First-principles data

[r2SCAN] hexagonal boron nitride, substitutional silicon on the boron site, at the measured lattice, charge +1, atom: N with 2 B at 1.44 Å and 1 Si at 1.66 Å, 1.7 Å from the defect: Bader charge of N (ground state) = -2.25 e, change in the Bader charge of N (from the perfect crystal) = -0.03 e
[r2SCAN on r2SCAN+rVV10 geometries] TiN(111) covered by 2/3 ML O + 1/3 ML OH, both on the N sites that continue the bulk lattice, N atom (in C6H18HfN3; bonded to 2 C and Hf; one of 3 alike) of the adsorbed product of the step O-H* + Hf(NMe2)4 → O-Hf(NMe2)3* + HNMe2, adsorption density 1.08 nm⁻² (remark: an idealized termination; the product may have lower forms): Bader charge of N (ground state) = -1.28 e
[r2SCAN] beta-silicon nitride [P63/m, no. 176], substitutional carbon on the silicon site next to a hydrogen interstitial defect, charge -1, atom: N with 2 Si at 1.62 Å, 1.8 Å from the defect: Bader charge of N (ground state) = -2.21 e, change in the Bader charge of N (from the perfect crystal) = 0.10 e
[r2SCAN] wurtzite aluminum nitride, native nitrogen interstitial, defect charge of +3: Bader charge of N (one atom 0.0 Å from the defect's centre) = -0.18 e, Bader charge of N (one atom 1.1 Å from the defect's centre) = -0.43 e, Bader charge of Al (one atom 2.3 Å from the defect's centre) = 2.40 e, Bader charge of Al (mean over 2 atoms 2.4 Å from the defect's centre) = 2.37 e, Bader charge of N (mean over 2 atoms 2.6 Å from the defect's centre) = -2.31 e, Bader charge of N (mean over 2 atoms 2.7 Å from the defect's centre) = -2.33 e
[r2SCAN] Ru (ruthenium metal) [P63/mmc, no. 194], nitrogen interstitial defect, most favorable position, N 6-fold coordinated by Ru: Bader charge of N = -1.09 e, Bader volume of N = 6.9 Å³
[r2SCAN on r2SCAN+rVV10 geometries] α-cristobalite SiO2 (101) with silanol number α_OH = 4.9 nm⁻² (single silanols), N atom (in C8H19MoN2; bonded to C and Mo; accepting an H bond from O; one of 2 alike) of the adsorbed product of the step O-Mo(NtBu)2(NMe2)* → O-MoH(NtBu)2* + MeN=CH2 (earlier: Mo(NtBu)2(NMe2)2 binds at O-H and loses NMe2 as HNMe2), adsorption density 0.61 nm⁻² (remark: the product may have lower forms): Bader charge of N (ground state) = -1.12 e, Bader charge of N (with the core hole, counting its charge) = -1.05 e, adsorbate's gain of Bader electrons with the core hole (which overstates the charge transfer) = 0.22, range of the initial-state N 1s shifts over the like atoms (highest less lowest) = 0.13 eV
[r2SCAN on r2SCAN+rVV10 geometries] bare Si(100), with buckled dimers (p(2×2)), N atom (bonded to 2 H and C, and to Si of the surface) of intact adsorbed tBuNH2, coverage 0.85 per nm²: Bader charge of N (ground state) = -1.35 e, Bader charge of N (with the core hole, counting its charge) = -1.40 e, adsorbate's gain of Bader electrons with the core hole (which overstates the charge transfer) = 0.25
[r2SCAN on r2SCAN+rVV10 geometries] surface-fluorinated (-111)-oriented monoclinic HfO2 (fluorine areal density 18.3 nm⁻²), N atom (bonded to 2 C and Hf, and to Hf of the surface; N-C 1.48 to 1.49 Å, N-Hf 2.35 Å, N-surface Hf 2.16 Å) of intact adsorbed Hf(NMe2)4, adsorption density 0.76 nm⁻² (remark: the surface is metastable, as it has a lower form; a bond of the surface opens): Bader charge of N (ground state) = -1.29 e, Bader charge of N (with the core hole, counting its charge) = -1.20 e, adsorbate's gain of Bader electrons with the core hole (which overstates the charge transfer) = 0.25